Computed values

Calculations on Sr₂PdInO₆ (space group P2₁/c) with r²SCAN yield a net magnetic moment μ of 0.1 μ_B/atom. Calculations on La₂Co₄GaAl (space group P3̄m1) with r²SCAN yield a net magnetic moment μ of 0.8 μ_B/atom. Calculations on SrCeScO4 (space group Cmc21) with r2SCAN+U yield a net magnetic moment μ of 0.1 μ_B/atom. With r²SCAN, we obtain for Fe₅Co₆Ir (space group Cmmm) a net magnetic moment μ of 2.2 μ_B/atom. With r2SCAN+U, we obtain for NbV₃O₈ (space group Cm) a net magnetic moment μ of 0.0 μ_B/atom. With r²SCAN, we obtain for V₂IrAl (space group F4̄3m) a net magnetic moment μ of 0.5 μ_B/atom. With r²SCAN, we obtain for Mn5Sb4 (space group I4/m) a net magnetic moment μ of 1.2 μ_B/atom. Calculations on CrTi(PO₄)₃ (space group P1) with r2SCAN+U yield a net magnetic moment μ of 0.1 μ_B/atom. Calculations on MnFe₂Rh₃ (space group P4/mmm) with r²SCAN yield a net magnetic moment μ of 2.3 μ_B/atom. With r²SCAN, we obtain for Np₂Rh₂In (space group P4/mbm) a net magnetic moment μ of 0.0 μ_B/atom. Calculations on Ba₂MgSbO₆ (space group Fm3̄m) with r²SCAN yield a net magnetic moment μ of 0.1 μ_B/atom. Calculations on cerium oxyselenide (space group P3̄m1) with r²SCAN yield a net magnetic moment μ of 0.0 μ_B/atom. Calculations on Cs₂RbCr₂Br₇ (space group I4/mmm) with r2SCAN+U+rVV10 yield a net magnetic moment μ of 0.7 μ_B/atom. Calculations on Bi₄NiS₇ (space group C2/m) with r²SCAN yield a net magnetic moment μ of 0.0 μ_B/atom. Calculations on K3NpPu3S8 (space group R-3m) with r2SCAN+rVV10 yield a net magnetic moment μ of 1.2 μ_B/atom. Calculations on Sc₆ReO₁₂ (space group R3̄) with r²SCAN yield a net magnetic moment μ of 0.0 μ_B/atom. With r2SCAN+rVV10, we obtain for RbPuSnI6 (space group P312) a net magnetic moment μ of 0.6 μ_B/atom. With r²SCAN, we obtain for Na₃NpZr₂S₆ (space group C2/m) a net magnetic moment μ of 0.0 μ_B/atom. With r2SCAN+rVV10, we obtain for CrGeS₃ (space group P2₁/m) a net magnetic moment μ of 0.0 μ_B/atom. With r2SCAN+rVV10, we obtain for C₅H₉N₂O₈Yb (space group C222₁) a net magnetic moment μ of 0.0 μ_B/atom. With r²SCAN, we obtain for MnNi₁₅As₄ (space group P4/mmm) a net magnetic moment μ of 0.5 μ_B/atom. Calculations on BaMnP (space group P4/nmm) with r2SCAN+rVV10 yield a net magnetic moment μ of 0.0 μ_B/atom. Calculations on Rb₂CuCl₂F₂ (space group I4/mmm) with r2SCAN+U yield a net magnetic moment μ of 0.0 μ_B/atom. With r2SCAN+U+rVV10, we obtain for Ba₂CoBr₆ (space group P2₁/c) a net magnetic moment μ of 0.0 μ_B/atom.